Simulation summary

HSE06 predicts that Fe on Ga's site next to Sn on Ga's site in wurtzite GaN [P63mc] (charge 0, spin 2, about Cs symmetry, nucleus: Ga with 4 N at 1.91 to 1.96 Å, 3.13 Å from the atom with the most spin, mean of 2 alike) (remark: the isotropic part lacks core polarization) has an isotropic hf interaction constant a of ⁶⁹Ga of 10.3 MHz and a b(⁶⁹Ga) (axial hf term, A∥ = a + 2b) of 0.70 MHz. PBEsol on HSE06 geometries gives a nearest-neighbor Ti_{Ga}–Li_{Ga} pair in beta-Ga₂O₃ (charge 0, spin 1/2, on the Ga site with 4 O at a mean 1.84 Å and the Ga site with 6 O at a mean 2.00 Å, about C1 symmetry, nucleus: Ga with 4 O at 1.83 to 1.86 Å, 3.31 Å from the atom with the most spin) (remark: the isotropic part lacks core polarization) an isotropic hf interaction constant a of ⁶⁹Ga of -20.9 MHz and a b(⁶⁹Ga) (axial hf term, A∥ = a + 2b) of 0.67 MHz. HSE06 gives a nearest-neighbor V_{Ga}–Si_{As} pair in cubic AsGa (charge -1, spin 1/2, about Cs symmetry, nucleus: Ga with 4 As at 2.45 to 2.47 Å, 2.46 Å from the atom with the most spin) (remark: this charge is never the stable one; the isotropic part lacks core polarization) an isotropic hf interaction constant a of ⁶⁹Ga of -48.1 MHz and a b(⁶⁹Ga) (axial hf term, A∥ = a + 2b) of 2.76 MHz. PBEsol on HSE06 geometries predicts that a nearest-neighbor V_{P}–Mg_{Ga} pair in cubic GaP (charge +1, spin 1/2, about C3v symmetry, nucleus: Ga with 4 P at 2.36 to 2.39 Å, 3.67 Å from the atom with the most spin, mean of 3 alike) (remark: this charge is never the stable one; the isotropic part lacks core polarization) has an isotropic hf interaction constant a of ⁶⁹Ga of 11.5 MHz and a b(⁶⁹Ga) (axial hf term, A∥ = a + 2b) of 1.56 MHz.